NiAs-type magnesium selenide by r2SCAN+D3(BJ) -> calculated band gap 3.13 eV; vs measured: MgSe (zinc blende, F-43m): band gap 4.05 eV (300 K)
NaBrF2 (P63/mmc) by DFT-LDA -> calculated band gap 1.15 eV